* ZrNb2CN2 [I4mm, No. 107]: HSE06 hybrid DFT density of states N(E) averaged over approximately E_F ± 0.2 eV 0.267 states/eV per atom
* Co2PtNiAl2 [P4mm, No. 99]: HSE06 hybrid DFT (remark: doubtful: the cell isn't fully relaxed) density of states N(E) averaged over approximately E_F ± 0.2 eV 0.242 states/eV per atom, spin polarisation of the electronic states near the Fermi level -1.83 %, maximum site-projected spin moment 1.902 μB
* Ti4CrC4 [I4/m]: r2SCAN meta-GGA density of states N(E) averaged over approximately E_F ± 0.2 eV 0.300 states/eV per atom, spin polarisation of the electronic states near the Fermi level 7.65 %, maximum site-projected spin moment 2.450 μB
* L12 Ni3Sn, -0.8% uniaxial deformation along [001]: HSE06 hybrid DFT density of states N(E) averaged over approximately E_F ± 0.2 eV 0.418 states/eV per atom, Fermi velocity averaged over the Fermi surface 2.350 10⁵ m/s, strain-induced change in total energy 0.422 meV/atom, uniaxial stress σ (positive in tension) -1.303 GPa
* YScGa2 [Amm2, No. 38]: DFT (PBEsol) density of states N(E) averaged over approximately E_F ± 0.2 eV 0.842 states/eV per atom, Fermi velocity averaged over the Fermi surface 2.877 10⁵ m/s, modulus of rigidity (Hill average) 44.72 GPa, VRH-averaged elastic modulus E 112.4 GPa, ν (Hill average) 0.257, polycrystalline longitudinal sound velocity 5.068 km s⁻¹
* Hf2W [C2/m, No. 12]: AM05 density of states N(E) averaged over approximately E_F ± 0.2 eV 1.230 states/eV per atom
* MoVS2Se2 [P3m1], at 2 GPa: r2SCAN+D3(BJ) density of states N(E) averaged over approximately E_F ± 0.2 eV 0.151 states/eV per atom, spin polarisation of the electronic states near the Fermi level -63.85 %, maximum site-projected spin moment 0.955 μB
* CsCl-type iron monosilicide, under biaxial strain of -2% in the (111) plane: MS0 density of states N(E) averaged over approximately E_F ± 0.2 eV 0.093 states/eV per atom, strain-induced change in total energy 11.08 meV/atom, average in-plane stress (tensile positive) -9.545 GPa
* TaW4Mo [Cmm2, No. 35]: PBEsol+SOC density of states N(E) averaged over approximately E_F ± 0.2 eV 0.424 states/eV per atom
* TiVGe [Ima2]: HSE06 hybrid DFT density of states N(E) averaged over approximately E_F ± 0.2 eV 0.552 states/eV per atom
* HfNi4Au [F-43m]: DFT-LDA density of states N(E) averaged over approximately E_F ± 0.2 eV 0.609 states/eV per atom
* Cu4SSeTe2 [P3m1, No. 156], under biaxial strain of +1% in the (10-10) plane: HSE06 hybrid DFT density of states N(E) averaged over approximately E_F ± 0.2 eV 0.519 states/eV per atom, strain-induced change in total energy -0.356 meV/atom, average in-plane stress (tensile positive) -0.340 GPa
* NiAu2Zn [Pmmm, No. 47]: vdW-DF2 density of states N(E) averaged over approximately E_F ± 0.2 eV 0.617 states/eV per atom, Fermi velocity averaged over the Fermi surface 5.197 10⁵ m/s
* Fe2CoSn3 [Cmmm, No. 65]: DFT-LDA density of states N(E) averaged over approximately E_F ± 0.2 eV 0.830 states/eV per atom, spin polarisation of the electronic states near the Fermi level -53.99 %, maximum site-projected spin moment 1.286 μB
* Ti3Ni2Ga [P4/mmm, No. 123]: DFT (PBEsol) density of states N(E) averaged over approximately E_F ± 0.2 eV 1.085 states/eV per atom, modulus of rigidity (Hill average) 44.97 GPa, VRH-averaged elastic modulus E 122.6 GPa, C11 179.5 GPa, C12 121.7 GPa, C13 135.4 GPa
* Mg3Y2Zr [P4/mmm, No. 123]: DFT-LDA density of states N(E) averaged over approximately E_F ± 0.2 eV 1.109 states/eV per atom